DFT results

ZrTiSi2 (100) surface in Pmn21, 5.6 Å film; PBE; surface energy per unit area 1.8 J m⁻²
MgCu3S2Se2 in P3m1, gallium substitutional on magnesium, 1 in 4; r2SCAN; unit-cell parameter a 3.795 angstrom; unit-cell edge length c 12.71 angstrom; average bond length at the dopant site (4 nearest neighbors) 2.294 angstrom; relative variation of the volume per atom -0.749 %
GeSi5N8 in I-4, antimony substitutional on silicon (site 2 of 2), 1 in 10; RPBE (remark: doubtful: it includes the strain energy of another functional's geometry); ΔE_sub 5.8 eV
SnSiO4 in I41md; SevenNet-0 (machine-learned potential); max. Γ phonon freq. (computed cell) 828.5 cm^-1
HfNb2Zr3C3N3 (10-10) surface in P31m, 4.8 Å film; r2SCAN; density of states within about 0.2 eV of the Fermi energy 0.520 states/eV per atom
Ga2AlSb3 in P3m1, (11-20) surface, 4.3 Å film; LDA; computed energy gap 1.1 eV
In3Ga2P3As2 (11-20) surface in R3m, 8.2 Å film; PBE+D3; computed minimum direct energy gap 1.327 eV
SbNbN2Cl2 in R3m; PBE+D3(BJ); E_form -0.6 eV atom⁻¹
ScAlO3 in R3c; PBEsol; θD from the mean sound velocity 779.9 K
rock-salt TiN, neutral vacancy on the titanium sublattice, 32-atom cell; PBEsol; average outward relaxation of the first-neighbor shell around the defect 0.036 angstrom; maximum host-atom displacement Δr_max 0.060 angstrom
TiNbGe2 in Amm2, silver substitutional on titanium, 25% Ag; LDA; density of states within about 0.4 eV of the Fermi energy 0.660 states/eV per atom
In4AlAs5 (010) surface in Cm, 4.3 Å film; PBE; mean nearest-neighbour distance 2.549 angstrom; height difference between the highest and lowest nuclei in the film 2.913 angstrom; smallest interatomic separation 2.426 angstrom